Calculated properties

Calculations on the initial uptake of B2H6 with no inhibitor on bare Si(100), with buckled dimers (p(2×2)) versus amorphous SiO2 with 4.1 OH per nm² (precursor at 10 Pa) with transition-state theory on r2SCAN+rVV10 (no better than guessing on published processes) (remark: this method missed its lab check on sticking probabilities; first steps on ideal surfaces, not a film's selectivity; one patch of a glass that a learned potential made; the limits are for a further step that takes 1 s or no time; the slab has a lower form; this approach missed its lab check on selectivity; uptake on bare Si may be too low) yield a lower limit on log10 of the uptake rate on the bare Si surface normalized to that on SiO2 at 500 °C of 3.7, a lower limit on log10 of the uptake rate on the bare Si surface normalized to that on SiO2 at 600 °C of 1.8, an upper bound on log₁₀[r_uptake(bare Si)/r_uptake(SiO2)] at T = 500 °C of 5.8 and an upper bound on log₁₀[r_uptake(bare Si)/r_uptake(SiO2)] at T = 600 °C of 5.1. With RPBE//rev-vdW-DF2, we obtain for CH3C(CH3)N* on Al/Ni-terminated NiAl(110) (remark: the same calculation in rev-vdW-DF2 missed its lab check) a formation energy (gas-phase references: CH4, NH3, H2) of 3.47 eV. With r2SCAN+rVV10, we obtain for a surface Si atom (bonded to 3 Co and 3 Si, and to O of the adsorbate; 0.1 Å below the adsorbate-free surface's top heavy atom) beside reacted AlMe2(OiPr) (split into C4H10AlO (on Co and Si) and CH3 (on Si)) on clean CoSi2(111) surface with Si–Co–Si trilayer termination (coverage 0.91 per nm²) (remark: other products may be lower) a Si-Co bond length (min) of 2.26 angstrom, a longest Si–Co bond length of 2.28 angstrom, a smallest bond length d(Si–Si) of 2.57 angstrom, a maximum bond distance r_max(Si–Si) of 2.60 angstrom and a substrate–adsorbate bond distance d(Si–O) of 1.79 angstrom. With r2SCAN+rVV10, we obtain for the reaction O-H* + HfCp(NMe2)3 → O-Hf(C5H5)(NMe2)2* + HNMe2 (HfCp(NMe2)3 = (cyclopentadienyl)tris(dimethylamido)hafnium) at a full inhibitor layer of (dimethylamino)trimethylsilane (bound by SiMe3(NMe2) + H* → SiC3H9* + C2H7N; 2.8 per nm²) on OH-terminated amorphous SiO2 (4.1 OH nm⁻²) (1.45 nm² cell) (remark: not checked against measurements; from a constrained structure, not a true saddle; one patch of a glass that a learned potential made; the slab has a lower form) a transition-state energy relative to the separated reactants of 1.49 eV, a surface reaction barrier starting from the adsorbed state of 2.13 eV and a transition-state destabilization by the inhibitor (positive if raised), inhibited minus uninhibited surface at their respective best sites of 3.08 eV. Calculations on Na on B's site in BN (F-43m) (charge -2, no free-carrier scattering, 1e20 defects/cm³) with PBEsol (partly with r2SCAN force constants) + T-matrix and Boltzmann transport (remark: the same calculation in r2SCAN missed its lab check on dopants that give free carriers; the defect's scattering is probably a little low) yield a lattice thermal conductivity κ_L at 300 K for a boundary mean free path of 20 nm of 55.2 W/m-K, a lattice thermal conductivity κ_L at 300 K for a boundary mean free path of 100 nm of 128 W/m-K and a lattice thermal conductivity κ_L at 300 K for a boundary mean free path of 1000 nm of 218 W/m-K. Calculations on a Ga atom (neighbours O at 1.81, 1.89, 2.01 and 2.15 Å; H at 1.67 Å; nearest metal Zn at 3.11 Å; 1.67 Å from the defect) at an O vacancy holding one H (charge -1; as H on metal; the missing O was bonded to 1 In and 2 Ga; nearest metals Ga at 1.7 Å, Ga at 1.8 Å, In at 2.5 Å, Ga at 3.4 Å and Zn at 3.4 Å) in non-crystalline InGaZnO4 formed by cooling at 270 kelvin per picosecond with r²SCAN (remark: not checked against measurements; a learned potential made the glass; metals trap two of the electrons, and in HSE06 such forms are almost never as stable as charge +1; includes a lasting rearrangement of the glass; without the cell's charged background, about 0.2 eV higher per unit of positive charge; with the core hole its sign may differ) yield an initial-state Ga 1s core-level binding energy shift relative to the Ga average in the defect-free film of 0.31 eV and an initial-state Ga 1s core-level shift (CLS) from the same atom's binding energy in the pristine structure of 0.59 eV. With r2SCAN+rVV10 on rescaled PBEsol geometries, we obtain for the open step along [11-2] on the (111) surface of Al (Fm-3m) (unreconstructed, one layer high, from the vicinal (354) surface with terraces 11.4 Å wide) (remark: rough, as it depends on the slab's thickness; such dipoles came out smaller than the few measured ones) a dipole moment per step-edge period μ_step (positive for a work function decrease) of -0.124 D. With a collision-limit estimate on ωB97M(2)//PBE0-D3(BJ) with Lindemann falloff, we obtain for the gas-phase reaction Al(C2H5)2I → Al(C2H5)2 + I (remark: not checked against measurements) a log10 of the upper-bound first-order rate constant (s⁻¹) at 300 °C under 100 Pa of N2 of -17.0. Calculations on *SiHF → *SiF + *H on the Co/Si-terminated CoSi(100) facet with rev-vdW-DF2 (remark: this method missed its lab check) yield a forward activation barrier from the adsorbed reactant of 0.21 eV. Calculations on solid Y(C8H17N2)3 (C8H17N2 has SMILES CC[N-]C(C)=NC(C)(C)C) (molecular crystal, space group P21/c, 4 formula units per primitive cell, hypothetical packing copied from the Gd analogue) with rev-vdW-DF2 yield a D_calc of 1.224 g/cm³ and a unit-cell length along the unique axis of 19.324 angstrom. Calculations on the gas-phase silylation TiI4 + SiHCl3 → Ti(SiCl3)I3 + HI with ωB97X-D3(BJ) yield a first reactant's reacting Ti–I bond length of 2.49 angstrom, a Mayer bond order of the first reactant's reacting titanium–iodine bond of 1.33, a q(Ti) (Hirshfeld, reactant 1) of 0.17 e, an internuclear distance of the reacting H–Si bond in the second reactant of 1.47 angstrom and a Mayer bond order of the second reactant's reacting hydrogen–silicon bond of 0.94. With r2SCAN + transition-state theory with a kT/h prefactor, we obtain for a Si DB backed by three Si atoms near the Si(001)/Si2N2O interface (1.0 Å into the Si from interface 2, total charge 0, reaction: Si-H → bare Si + H on a nearby anion) (remark: one path at one site in one model; the same calculation in HSE06 missed its lab check) a log₁₀ of the forward reaction rate (s⁻¹) including zero-point energy at 125 °C of -21.6, a log₁₀ of the forward reaction rate (s⁻¹) including zero-point energy at 400 °C of -7.3, a log10(k_rev/s⁻¹) with zero-point energy correction at 125 °C of -3.1 and a log10(k_rev/s⁻¹) with zero-point energy correction at 400 °C of 3.7.